Computed values

DFT-PBE predicts that Ta3Ti (Fm-3m) has a density of states N(E) averaged over approximately E_F ± 0.2 eV of 1.750 states/eV per atom and an average band velocity magnitude at E_F of 4.170 10⁵ m/s.
rSCAN predicts that CaGa2Sb2 (R-3m, rhombohedral) has a density of states N(E) averaged over approximately E_F ± 0.2 eV of 0.047 states/eV per atom.
DFT-PBE gives the (11-20) facet of PdAu (P-6m2, hexagonal) (d_slab = 8.4 Å) a density of states N(E) averaged over approximately E_F ± 0.2 eV of 0.918 states/eV per atom.
SCC-DFTB (tight binding) predicts that the (001) surface of Ag (Fm-3m) (8.1 Å film) has a density of states N(E) averaged over approximately E_F ± 0.2 eV of 0.280 states/eV per atom.
DFT-PBEsol gives the (001) surface of FeB-type TiSi (Pnma) (9.9 Å film) a density of states N(E) averaged over approximately E_F ± 0.2 eV of 0.840 states/eV per atom.
DFT-PBEsol gives the (10-10) facet of HfNi2Sb (P63/mmc, hexagonal) (d_slab = 7.2 Å) a density of states N(E) averaged over approximately E_F ± 0.2 eV of 0.581 states/eV per atom.
revPBE predicts that the (001) surface of eta-AuSn4 (Ccce) (13.3 Å film) has a density of states N(E) averaged over approximately E_F ± 0.2 eV of 0.567 states/eV per atom.
PBEsol+D3(BJ) gives lanthanum tritelluride (Cmcm, orthorhombic) a density of states N(E) averaged over approximately E_F ± 0.2 eV of 0.257 states/eV per atom.
DFT (LDA) predicts that the (10-10) facet of L11 NiCu (d_slab = 5.7 Å) has a density of states N(E) averaged over approximately E_F ± 0.2 eV of 1.321 states/eV per atom.
DFT-PBE predicts that the (010) facet of TiTaSi4 (P2/c, monoclinic) (d_slab = 8.6 Å) has a density of states N(E) averaged over approximately E_F ± 0.2 eV of 0.666 states/eV per atom.
DFT-PBE predicts that a (100) slab of Ba2PdO3 (~10 Å thick, outermost Ba replaced by Pb) has a density of states N(E) averaged over approximately E_F ± 0.2 eV of 0.266 states/eV per atom.
DFT-PBEsol predicts that the (100) facet of molybdenum diarsenide (I4/mmm, tetragonal) (d_slab = 8.4 Å) has a density of states N(E) averaged over approximately E_F ± 0.2 eV of 0.778 states/eV per atom.